S at the [11̄0]-tilt Σ3 (112) coherent twin boundary in body-centered cubic W, on W sites, solute coverage 2.71 atoms/nm² by r2SCAN meta-GGA → min. S-W interatomic distance, d_min 2.45 Å, QTAIM (Bader) atomic charge of the S solute -1.07 e, change in grain boundary normal expansion with respect to the clean boundary -0.08 Å